Computed values

formula, symmetry, system, theory, electron affinity χ [eV], measured
orthorhombic CuIrSiS4 (110) surface, "Imma, No. 74", "top layer half a plane of Cu, then 2 S, from the bulk band edges", HSE, 4.05, -
rock-salt barium selenide (210) surface, "Fm-3m, No. 225", "top layer half a plane of BaSe, then BaSe, from the bulk band edges", r2SCAN+rVV10, 2.30, "BaSe (cubic, Fm-3m): electron affinity 0.95 eV (298 K)"
FeO, C2/c, "(111) surface, ending in O over 2 Fe, from the bulk band edges", r2SCAN+U, 2.18, -
tetragonal Ag3InGa2Se6 (105) surface, "I-4, No. 82", "top layer AgSe, then Ag, from the bulk band edges", r2SCAN+rVV10, 4.90, -
monoclinic KBiP2S6 (100) surface, "P21, No. 4", "top layer S, then S, from the bulk band edges", HSE, 3.63, -
tetragonal BaCe2FeS5 (213) surface, "I4/mcm, No. 140", "top layer BaFeS, then Ce, from the bulk band edges", r²SCAN, 3.17, -
paralstonite barium calcium carbonate (10-10) surface, -, "top layer O, then O and Ca, from the bulk band edges", r²SCAN, 1.77, -
orthorhombic MgCd2S3 (110) surface, "Cmc21, No. 36", "top layer MgCdS2, then MgCdS2, from the bulk band edges", r²SCAN, 4.10, -
RuGa3, P42/mnm, "(100) surface, ending in 2 Ga over RuGa2, from the bulk band edges", r²SCAN, 3.90, -
monoclinic lanthanum phosphate (011) surface, "P21/c, No. 14", "top layer O, then O and La, from the bulk band edges", r²SCAN, 2.05, -
orthorhombic Ca2GeS4 (010) surface, "Pnma, No. 62", "top layer half a plane of Ca, then S, from the bulk band edges", r2SCAN+rVV10, 2.54, -
Na2SrMg(PO4)2, C2/c, "(110) surface, ending in O (out of NaPO2) over O, NaPO, NaPO (out of NaPO2) and O, from the bulk band edges", HSE, 0.92, -
NbS2Cl2, C2/m, "(110) surface, ending in Cl over S, from the bulk band edges", r2SCAN+rVV10, 4.60, -
rhombohedral Be2(BO3)F (10-14) surface, "R-3c, No. 167", "top layer O, then Be, from the bulk band edges", HSE, 1.26, -
trigonal BaCa2Se3 (10-10) surface, "P-3m1, No. 164", "top layer half a plane of BaSe, then CaSe, from the bulk band edges", HSE, 2.02, -
Ag2CdSiTeS3, Cm, "(110) surface, ending in half a plane of Cd over Te, from the bulk band edges", r²SCAN, 3.97, -